Calculated properties

In4SbAs3 (P-43m) by r2SCAN+rVV10 => daylight transmittance at a film thickness of 10 nm 36 %, quasi-static Q<sub>LSPR</sub> (−ε<sub>1</sub>/ε<sub>2</sub>) at 633 nm 0.00, optical reflectance for 633 nm light 41 %, polarization contrast in reflectance at 633 nm 0 points